{"formula": "an extra Rh atom in amorphous GeSe2", "case": "charge 0, mean over cells' lowest sites", "xc": "HSE06 on r2SCAN geometries", "remark": "not checked against measurements; a learned potential made the glass; the guest binds to a flaw of the glass in some cells; an electronic state is unsure", "E_sol (ref. free Rh atom) [eV]": -5.51}
{"formula": "dissociation of SiOC(CF3)(CHC(CF3)(O))* into hfac* and Si* on Rh(100)", "case": "hfac: hexafluoroacetylacetonate", "xc": "optB88-vdW//rev-vdW-DF2", "remark": "not checked against measurements", "reaction energy for separately adsorbed reactants and products [eV]": -0.29}
{"formula": "ligand-exchange equilibrium [Cu(H2O)6]²⁺ + C6H15NO3 ⇌ [Cu(C6H15NO3)(H2O)]²⁺ + 5 H2O in water", "case": "ligand, in any protonation state: triethanolamine", "xc": "r2SCAN-D4/SMD//B3LYP-D4 with 12 explicit outer waters", "remark": "the same calculation in ωB97M-V/SMD missed its lab check; the method's mean absolute error on like measurements is 2.9 log units", "log₁₀ K_bind (25 °C)": 13.0}
{"formula": "Si-doped layered hexagonal AlN with charge-compensating cation vacancies (Si on 6.25%, vacancies on 2.08% of cation sites), layers held flat", "case": "lattice-matched in plane to wurtzite (0001), biaxially strained by -3%, one SQS supercell (Al44Si3N48)", "xc": "r2SCAN+rVV10", "effective coordination number of aluminum": 3.2, "average bond length of Al [angstrom]": 1.760, "effective coordination number of silicon": 3.5, "average bond length of Si [angstrom]": 1.671, "effective coordination number of nitrogen": 3.2, "average bond length of N [angstrom]": 1.754}
{"formula": "non-crystalline In-Zn oxide of metal composition In:Zn = 1:1", "case": "O atom (bonded to 2 In and 2 Zn; 2.89 Å from the defect) at an O vacancy (charge 0; the missing O was bonded to 1 In and 2 Zn; nearest metals Zn at 1.4 Å, Zn at 1.7 Å, In at 1.9 Å, Zn at 3.4 Å and Zn at 3.5 Å)", "xc": "r2SCAN", "remark": "such values missed their lab check; a learned potential made the glass; the sign means little, as η is near 1", "electric quadrupole coupling constant C_Q of the O-17 nucleus [MHz]": 1.13, "η (EFG)": 0.92}
{"formula": "HCOOH adsorbed on fluorinated bixbyite In2O3(111) with 3.4 bridging F per nm²", "case": "adsorbed as the whole molecule, 0.56 per square nanometre", "xc": "ωB97M-V//r2SCAN+rVV10", "remark": "not checked against measurements; at best metastable, as a reacted form is lower in r2SCAN+rVV10; a bond of the surface opens", "energy of adsorption, negative when adsorption is favorable [eV]": -1.29}
{"formula": "gas-phase dissociative electron attachment e⁻ + Al(CH2tBu)Cl2 → AlCl2⁻ + CH2tBu", "xc": "CCSD(T)//ωB97X-D3(BJ)", "remark": "not checked against measurements", "thermochemical threshold at 0 K [eV]": 1.11}
{"formula": "non-crystalline Ga-Zn oxide of metal composition Ga:Zn = 2:1", "case": "Ga atom (bonded to 5 O at 1.83 to 2.13 Å), melt-quench model no. 6, without defects", "xc": "r2SCAN with semicore states", "remark": "such values missed their lab check; a learned potential made the glass", "C_Q(⁷¹Ga) [MHz]": -13.0}
{"formula": "reaction Ir(MeCp)(chd)* → Ir(cyclo[C(CH2)CHCHCHCH])(chd)* + H* on Ir(100)", "case": "chd: 1,3-cyclohexadiene", "xc": "optB88-vdW//rev-vdW-DF2", "remark": "the same calculation in rev-vdW-DF2 missed its lab check; an adsorbate's ring lies on the surface, and has nearly left its metal", "activation energy (Ea) relative to the adsorbed reactant state [eV]": 0.86}
{"formula": "Ge-doped GaSb (F-43m, 2.7×10²⁰ cm⁻³, 1.56% of Ga sites substituted)", "case": "neutral dopants in a periodic supercell, lattice constants fixed at the undoped r2SCAN+rVV10 values, without SOC", "xc": "LAK on r2SCAN geometries", "remark": "not checked against measurements", "number of delocalised electrons contributed per dopant": 1}
{"formula": "surface reaction AlCl3* → AlCl2* + Cl* on aluminum-terminated Al3Ta(110) precovered with 8.6 CH3/nm²", "case": "cell cross-section 1.4 nm^2", "xc": "harmonic transition-state theory on rev-vdW-DF2", "remark": "this method missed its lab check on clean surfaces' barriers; the layer has a lower arrangement that the search missed; any barrier to entering the layer is left out; no saddle was found on the path; may be too fast, as any rise to the separated fragments isn't counted", "log10 of the unblocked reaction probability per gas-surface encounter at 300 °C (no blocking by the layer)": -13.3}
{"formula": "6-layer stack of WS2 in AbA BcB CaC AbA BcB AbA stacking", "case": "stacking notation starts at the bottom, capitals mark anions", "xc": "rev-vdW-DF2 with spin-orbit coupling", "remark": "not checked against measurements", "atom-averaged electrostatic potential of layer 2 minus that of layer 1 (counting from the bottom) [mV]": -51.7, "atom-averaged electrostatic potential of layer 3 minus that of layer 2 (counting from the bottom) [mV]": -60.6, "atom-averaged electrostatic potential of layer 4 minus that of layer 3 (counting from the bottom) [mV]": -60.7, "atom-averaged electrostatic potential of layer 5 minus that of layer 4 (counting from the bottom) [mV]": -59.8, "atom-averaged electrostatic potential of layer 6 minus that of layer 5 (counting from the bottom) [mV]": 50.7}
{"formula": "interstitial H at the metastable form of the coincidence interface of Si-terminated NiSi2(111) with N-terminated TiN(111)", "case": "1 solute per 0.88 nm², 7:12 surface unit cell match, twist angle 10.9°, TiN strain -2.8% and -2.8%", "xc": "RPBE", "remark": "the same calculation in r2SCAN missed its lab check; an idealized interface, with no sites tried inside the TiN; the clean interface may be only metastable; the fracture surfaces are metastable; the conductor would break within itself first", "ΔW_sep per solute atom (Rice-Wang), solute on the NiSi2 fracture surface, negative for embrittlement [eV]": -0.58}
{"formula": "Hf(NH3)Br2* dissociation into HfBr2* and NH3* on the Hf/N-terminated HfN(100) surface", "xc": "rev-vdW-DF2", "remark": "this method missed its lab check", "activation energy (Ea) relative to the adsorbed reactant state [eV]": 0.74}
{"formula": "quartz (silicon dioxide)", "sg": "P3221", "case": "complex of an aluminum-for-silicon substitution and the potassium interstitial, lowest-energy configuration for each charge state", "xc": "HSE06", "remark": "not checked against measurements", "charge-state transition level (1+/0) referenced to the VBM [eV]": 0.55}
{"formula": "HfO2", "sg": "Pca21", "case": "In on Hf's site, charge -2, spin 1/2, about C1 symmetry, nucleus: In with 5 O at 2.15 to 2.41 Å, part of the defect and with the most spin", "xc": "DD-PBE0 on HSE06 geometries", "remark": "this charge is never the stable one; the electron may be partly the host's own; the isotropic part lacks core polarization", "indium-115 isotropic HFC constant [MHz]": 12570, "axial component of the ¹¹⁵In hyperfine tensor, (A∥ − a_iso)/2 [MHz]": 20.6}
{"formula": "clean Ru(0001) surface", "case": "band of the wag of NH2 bonded to two Ru (2 modes per cell) at the reacting site after the step N2H4 → NH2* + NH2* (N2H4 dissociates at its N-N bond), supercell cross-section 1.0 nm²", "xc": "PBEsol", "remark": "not checked against measurements; the product may have lower forms", "IIR per cell (E ⊥ surface) [km/mol]": 0.0}
{"formula": "beta-trisilicon tetranitride", "sg": "P63/m", "case": "niobium-for-silicon substitution, charge 0, spin 1/2, about Cs symmetry, nucleus: Nb with 5 N at 1.94 to 2.76 Å, part of the defect and with the most spin", "xc": "DD-PBE0 on HSE06 geometries", "remark": "transition-metal guests' couplings missed their lab check; the orbital term is left out, and may be large", "dipolar ⁹³Nb hyperfine coupling T (A∥ = A_iso + 2T) [MHz]": 84.3}
{"formula": "the reaction CH3F* → CH3* + F* on Si-terminated Mo5Si3(110)", "xc": "rev-vdW-DF2", "remark": "not checked against measurements", "reaction energy for separately adsorbed reactants and products [eV]": -1.96}
{"formula": "gaseous IrMe(CO)", "case": "name: carbonyl(methyl)iridium", "xc": "binary-encounter-Bethe (BEB) theory on G0W0 levels//ωB97X-D3(BJ)", "remark": "not checked against measurements", "total EI cross section (8 eV) [Å²]": 0.0331, "total EI cross section (10 eV) [Å²]": 0.825, "total EI cross section (12 eV) [Å²]": 1.94, "total EI cross section (15 eV) [Å²]": 3.65, "total EI cross section (20 eV) [Å²]": 6.70, "total EI cross section (30 eV) [Å²]": 10.7}
{"formula": "3C-carborundum", "case": "migration of the sulfur interstitial, path: the lowest for long-range travel, charge +2", "xc": "r2SCAN", "remark": "not checked against measurements", "diffusion barrier [eV]": 2.48, "pressure derivative of the migration barrier, dE_m/dP [Å^3]": -2.8, "dE_m/dε for in-plane biaxial strain, (001) plane (ε > 0 in tension, min. over orientations) [meV/%]": -76, "dE_m/dε for in-plane biaxial strain, (001) plane (ε > 0 in tension, max. over orientations) [meV/%]": 164, "minimum strain derivative of the migration barrier over orientations, uniaxial stress along [110] (tensile strain positive) [meV/%]": -104, "largest (most positive) strain coefficient of the migration energy among orientations, under uniaxial tension along [110] [meV/%]": 101}
{"formula": "tetragonal (P42/nmc) ZrO2 with Ho on 18.8% of the cation sites and compensating vacancies on 4.69% of the O sites", "case": "stress-free, one quasi-random Zr26Ho6O61 cell", "xc": "r2SCAN+rVV10", "remark": "this method missed its lab check; nearer to cubic than to tetragonal", "mean static relative permittivity at constant strain": 32.7, "lowest principal clamped static permittivity ε^S": 30.4, "middle principal static relative permittivity at fixed strain": 33.4, "largest principal static dielectric constant at fixed strain": 34.4}
{"formula": "antimony tritelluride", "case": "recoil event initiated on the tellurium sublattice, tetradymite structure, 6 bonded Sb neighbours, 140-atom simulation cell, 0 K, lattice from r2SCAN+rVV10, PKA velocity along [0.61 -1 0.39 -0.08], misaligned 37° from the nearest bond direction, straight-line closest approach 1.6 Å to the Te atom 4.0 Å downstream, single MD trajectory after a 20.6 eV recoil", "xc": "r2SCAN molecular dynamics", "recoil atom kinetic energy after 884.64 fs [eV]": 0.34, "recoil atom kinetic energy after 1319.64 fs [eV]": 0.51}
{"formula": "amorphous In-Ga-Zn-O (In:Ga:Zn = 1:2:1)", "case": "O atom (neighbours Ga at 1.89 Å (which has 4 O), In at 2.23 Å (4 O), In at 2.26 Å (5 O), In at 2.46 Å (5 O); 3.45 Å from the defect) at an O vacancy holding one H (charge 0; as H on metal; the missing O was bonded to 2 In and 1 Ga; nearest metals Ga at 2.0 Å, In at 2.1 Å, In at 2.2 Å, In at 3.2 Å and Zn at 3.3 Å)", "xc": "LAK on r2SCAN geometries", "remark": "a learned potential made the glass; it may ionize in a larger cell; this form is never the stable one in HSE06", "s-channel spin population in the atom's projector augmented-wave sphere [electrons]": 0.019, "p-projected spin density integrated over the atomic PAW sphere [electrons]": 0.085}